| Formula | Symmetry | Case | Functional | Result |
|---|---|---|---|---|
| intermetallic Ir$_{6}$InAl | P4/mmm | - | MACE-MPA-0 (machine-learned potential) | ΔE$_{f}$ -0.1 eV/atom |
| Cs$_{2}$IrF$_{6}$ (cesium hexafluoroiridate(IV)) | Fm$\bar{3}$m | +3% biaxial strain in the (111) plane | vdW-DF-C09 | electronic density of states near the Fermi level (within about 0.2 eV) 0.914 states/eV per atom; spin polarization P close to the Fermi level -97.72 %; maximum spin magnetic moment on a single atom 0.668 μB |
| W$_{3}$Se$_{2}$Te$_{4}$ | P$\bar{6}$m2 | +2% biaxial strain in the (0001) plane | r2SCAN+rVV10 | perpendicular strain ε$_{⊥}$ along the (0001) normal -0.810 % |
| alpha-nitrogen dioxide | - | - | rev-vdW-DF2 | stiffness matrix element C44 5.84 GPa; ν$_{H}$ 0.223 |